First-principles data

According to r²SCAN, orthorhombic Hf1 O8 Ti1 Zr2 in Immm, #71 (remark: doubtful: it includes the strain energy of another functional's geometry) has a ZrTiO4–ZrHfO4 mixing energy (Cmmm endmembers as reference) of 2.917 meV atom⁻¹.